Formula & Space group & Case & Theory & Remark & Result \\
\hline
ordered Sc$_{0.5}$In$_{0.5}$N & C2/m & +1% (001) biaxial strain, out-of-plane dimension fixed & PBEsol & - & direction-averaged hole mass m$_{h}$ (harmonic mean) 0.579 m0; E$_{strain}$ 3.148 meV per atom; average in-plane stress (σ$_{xx}$ + σ$_{yy}$)/2 (tensile > 0) 4.445 GPa \\
N2 O3 Zr3 & Cmc2$_{1}$ & (100) plane strained biaxially by +1% & MACE-MPA-0 (machine-learned potential) & - & V/N 14.9 A^3/atom \\
C1 Hf1 N2 Ti2 & Imm2 & - & PBE & - & electronic density of states near the Fermi level (within about 0.2 eV) 0.375 states/eV per atom \\
scandium aluminate & R3c & uniaxial ε_[11-20] = +3.6%, ε$_{⊥}$ = 0 & PBE & doubtful & conduction-band effective mass 2.87 m0 \\
K1 Mg1 Sb1 & P4/nmm & (001) plane strained biaxially by -2% & PBE & - & out-of-plane strain normal to (001) 1.540 % \\
MoCoSi & F-43m & - & PET-OMat-S (machine-learned potential) & - & min. optical phonon freq. at Γ (imag. as negative) 257.1 cm-1 \\
tantalum oxytribromide & C2/m & - & r2SCAN+D3(BJ) & doubtful & direction-averaged hole mass m$_{h}$ (harmonic mean) 1.020 m0 \\
I6 Pb1 Sn1 & R3 & - & PBE0@PBE & - & computed smallest valence-to-conduction band gap at the same k-point 2.132 eV \\
Fe1 Mn1 Ni3 Pd3 & Amm2 & (001) plane strained biaxially by -1.5% & RPBE & - & electronic density of states near the Fermi level (within about 0.2 eV) 0.703 states/eV per atom; spin polarization near E$_{F}$ -50.56 %; largest atomic spin magnetic moment 3.727 μB; E$_{strain}$ 4.212 meV per atom; average in-plane stress (σ$_{xx}$ + σ$_{yy}$)/2 (tensile > 0) -3.278 GPa \\
Ba1 C1 Co2 N1 & Fmmm & - & r2SCAN & - & electronic density of states near the Fermi level (within about 0.2 eV) 0.512 states/eV per atom \\
LiNbO3-type lithium tantalate & - & +2.25% (0001) biaxial strain, out-of-plane dimension fixed & PET-MAD-S 1.6+D3(BJ) (machine-learned potential) & without LO-TO splitting & ω$_{max}$(Γ) 900 cm-1 \\
Ge3 Pt7 Si5 Ti1 & Pm & uniaxial strain ∥ [100]: +2.25% & PBEsol & - & computed band-gap energy 0.00 eV \\
Hf3Si3P8 & Imm2 & - & r2SCAN & - & V/N 19.9 A^3/atom \\
Ge5 Si7 & P3m1 & -1.5% (10-10) biaxial strain, out-of-plane dimension fixed & PET-OMat-S (machine-learned potential) & - & E$_{strain}$ 5.844 meV per atom; average in-plane stress (σ$_{xx}$ + σ$_{yy}$)/2 (tensile > 0) -2.962 GPa \\
Mo4Se5S3 & Cm & - & r2SCAN+D3(BJ) & - & direction-averaged hole mass m$_{h}$ (harmonic mean) 0.850 m0 \\
cubic CsO$_{4}$Cl & - & uniaxial ε_[110] = +1%, ε$_{⊥}$ = 0 & PBE+D3(BJ) & - & conduction-band effective mass 0.57 m0 \\